First-principles data

1. otherwise adsorbate-free InP(110) surface, reaction AsH2* → AsH* + H* (decomposition of an adsorbed fragment; the group's H moves to a surface P atom that is three or more bonds from its site) at two bonded surface atoms (In-AsH2 and P-H), in-plane supercell area 1.47 nm²: HSE06-D3(BJ)//r²SCAN+rVV10 (remark: not checked against measurements) reaction energy, E(products) − E(reactants) 0.61 eV
2. surface reaction SiI₂N(C(CH₃)(NCH₃))(CH₃)(ads) → Me-amd(ads) + SiI₂(ads) on CoSi₂(110) (Co/Si termination), Me-amd: N,N'-dimethylacetamidinate: rev-vdW-DF2 (remark: not checked against measurements; an adsorbate has partly split) ΔE of reaction with adsorbates at infinite separation -0.20 eV
3. NH₂/H-terminated AlN(10-10) (one NH₂ per surface Al, one H per surface N), reaction N-AlMeCl* + N → N-AlCl(CH2)* + NH (hydrogen abstraction by a radical; following N-H* + AlMe2Cl → N-AlMeCl* + CH4; the grafted Al is bonded to one N and one NH2 of the surface), A_cell = 0.93 nm²: HSE06-D3(BJ)//r²SCAN+rVV10 (remark: not checked against measurements) final-state energy with the by-product desorbed, referenced to the isolated reactants 0.74 eV
4. the reaction CH3CHC* → CH2CHC* + H* on Si-terminated Mo5Si3(110): RPBE//rev-vdW-DF2 (remark: not checked against measurements) ΔE of reaction with adsorbates at infinite separation 0.11 eV
5. reaction Ru(Me-amd)(CO)2* → Ru(Me-amd)(CO)* + CO* on Al/Ru-terminated RuAl(110), Me-amd: N,N'-dimethylacetamidinate: rev-vdW-DF2 (remark: this method puts whole depositions too far uphill) ΔE of reaction with adsorbates at infinite separation -0.12 eV
6. ScF3(100) at its fivefold site, ligand transfer F* + In(CH3)3 → CH3* + InF(CH3)2, which hands CH3 to a top Sc atom (originally bonded to 5 F), 1.62 nm² cell: rev-vdW-DF2//r²SCAN+rVV10 (remark: not checked against measurements; the product has a lower form) energy change of reaction, separated reactants to products after desorption 1.87 eV
7. pristine TiN(100) surface, reaction SiH3* → SiH2* + H* (further dissociation; following SiH3(NiPr2) → SiH3* + NiPr2*; the grafted Si is bonded to no atom of the surface), in-plane supercell area 1.16 nm²: RPBE//r²SCAN+rVV10 (remark: not checked against measurements) reaction energy, E(products) − E(reactants) 0.72 eV
8. the reaction CH2CH* → C2H2* + H* on Rh(100): r²SCAN+rVV10//rev-vdW-DF2 (remark: not checked against measurements) ΔE of reaction with adsorbates at infinite separation -0.66 eV
9. the reaction Ru(C2H5)Cp(CO)2* + O* → Ru(CH3CH)Cp(CO)2* + OH* on Ru(10-11): optB88-vdW//rev-vdW-DF2 (remark: this method puts whole depositions too far uphill; an adsorbate's ring lies on the surface, and has nearly left its metal) ΔE of reaction with adsorbates at infinite separation -0.59 eV
10. dissociation of adsorbed CH₃C(CH)CH₃ into CH₃C(C)CH₃* and H* on Al-terminated ZrAl₃(110) (D0₂₃ structure): r²SCAN+rVV10//rev-vdW-DF2 (remark: not checked against measurements) ΔE of reaction with adsorbates at infinite separation 0.35 eV
11. GaF3(01-12) at its fivefold site, ligand transfer F* + SiCl(CH3)3 → Cl* + SiF(CH3)3, which hands Cl to a top Ga atom (originally bonded to 5 F), 2.01 nm² cell: r²SCAN+rVV10 (remark: not checked against measurements; the ligand ends on another atom) energy change of reaction, separated reactants to products after desorption -0.61 eV, product desorption energy 0.95 eV
12. the reaction Hf(NH3)Br2* → Hf(NH3)Br* + Br* on Hf/N-terminated HfN(100): rev-vdW-DF2 (remark: this method puts whole depositions too far uphill) ΔE of reaction with adsorbates at infinite separation 0.72 eV